Simulation summary

## CuInZrS3 (Cmcm), (010) surface
r2SCAN+rVV10 results
ionization potential: 4.8 eV

## thallium gallium nitride (TlGa2N3) (Cmc21), (310) surface plane
DFT (r2SCAN) results
ionization potential: 5.6 eV

## ScInAl2O6 (P-3m1), (01-13) surface
DFT (r2SCAN) results
ionization potential: 6.8 eV

## gallium aluminum antimonide (GaAl2Sb3) (I-4m2), (116) surface plane
DFT (r2SCAN) results
ionization potential: 5.0 eV

## cadmium beryllium selenide (CdBe3Se4) (Pna21), (010) surface plane
r2SCAN+rVV10 results
ionization potential: 6.3 eV

## double perovskite Sr2AlTaO6 (Fm-3m), (311) surface
DFT (r2SCAN) results
ionization potential: 5.2 eV

## O9 Y4 (P2/m), (001) surface plane
r2SCAN+rVV10 results
ionization potential: 6.6 eV

## F2 O2 W1 (P-1), (001) surface plane
r2SCAN+rVV10 results
ionization potential: 9.9 eV